Computed values

A Bi$_{\mathrm{Te}}$ center (next to 1 Au and 2 Sb) in monoclinic BaAuSbTe$_3$ in #11 (1 in 12) was studied in DFT-PBEsol, where its substitution energy E$_{sub}$ equals 1.07 eV.
Within r²SCAN+rVV10, a Fe$_{\mathrm{Pd}}$ center in tetragonal Na$_2$PdH$_4$ in #139 (1 in 4) is found to have a substitution energy E$_{sub}$ of 2.00 eV.
A Hg$_{\mathrm{Ga}}$ center in hexagonal CaGa$_2$As$_2$ in #194 (1 in 28) was studied in DFT (LDA) (remark: doubtful: it includes the strain energy of another functional's geometry), where its substitution energy E$_{sub}$ equals 0.52 eV.
Within PET-OMAD-S (machine-learned potential), a Sn$_{\mathrm{Si}}$ center in orthorhombic CoNi$_3$Si$_8$ in #69 (1 in 16) is found to have a substitution energy E$_{sub}$ of 1.40 eV.
Ca substituting for La (19-fold site) in La2Ti2SiO9 in C2/m (1 in 4) was studied in mBEEF (remark: doubtful: it includes the strain energy of another functional's geometry), where its substitution energy E$_{sub}$ equals 4.07 eV.
Li substituting for Zn in TiAu3Zn2 in P4/mmm (1 in 8) was studied in DFT-HSE06 (remark: doubtful: it includes the strain energy of another functional's geometry), where its substitution energy E$_{sub}$ equals -0.58 eV.
Ta substituting for Ti in ZrTi2Te6 in P-31m (1 in 6) was studied in r²SCAN+rVV10, where its substitution energy E$_{sub}$ equals 1.37 eV.
An Al$_{\mathrm{Mn}}$ center in tetragonal MnSe in #119 (1 in 16) was studied in AM05 (remark: doubtful: it includes the strain energy of another functional's geometry), where its substitution energy E$_{sub}$ equals -0.32 eV.
A Pb$_{\mathrm{Ag}}$ center in monoclinic Ag$_2$GeS$_3$ in #8 (1 in 12) was studied in r²SCAN+rVV10+SOC (remark: doubtful: it includes the strain energy of another functional's geometry), where its substitution energy E$_{sub}$ equals 0.57 eV.
An Ag$_{\mathrm{Ru}}$ center in tetragonal Ta$_3$Ru in #123 (1 in 8) was studied in MACE-MPA-0 (machine-learned potential), where its substitution energy E$_{sub}$ equals 2.36 eV.
Within mBEEF, Bi substituting for Te (site 1 of 3) in Ta2Mo2Se5Te3 in P3m1 (1 in 9) (remark: doubtful: it includes the strain energy of another functional's geometry) is found to have a substitution energy E$_{sub}$ of 1.33 eV.
Within r²SCAN+D3(BJ)-ATM, S substituting for O (site 1 of 4) in CaGa4O7 in C2/c (1 in 14) is found to have a substitution energy E$_{sub}$ of 3.05 eV.
Within DFT-r2SCAN, a Nb$_{\mathrm{Zr}}$ center in tetragonal Ba$_2$ZrTiO$_6$ in #99 (1 in 4) is found to have a substitution energy E$_{sub}$ of 2.49 eV.
Within DFT-PBEsol, Al substituting for Mn in MnCo2Ge in Fm-3m (1 in 8) is found to have a substitution energy E$_{sub}$ of -0.54 eV.
Within DFT-PBEsol, Zr substituting for Ta (site 2 of 2) in Ta3N5 in Cmcm (1 in 18) is found to have a substitution energy E$_{sub}$ of 0.46 eV.
Within DFT-PBEsol, a Cr$_{\mathrm{Fe}}$ center in D019 Fe$_3$Ga in #194 (1 in 18) (remark: doubtful) is found to have a substitution energy E$_{sub}$ of 0.45 eV.